[DFT (PBE)] B2HfO6Zn in #146: calculated lowest direct bandgap = 4.67 eV
[HSE06 hybrid DFT] FeAsO4 in I41md: calculated lowest direct bandgap = 2.48 eV
[HSE06 hybrid DFT] BrISn in #62: calculated lowest direct bandgap = 3.06 eV
[HSEsol] ILi5Te2 in #156: calculated lowest direct bandgap = 3.78 eV, density ρ = 3.47 g/cm3, decomposition energy ΔEd (compound minus competing phases) = 24 meV per atom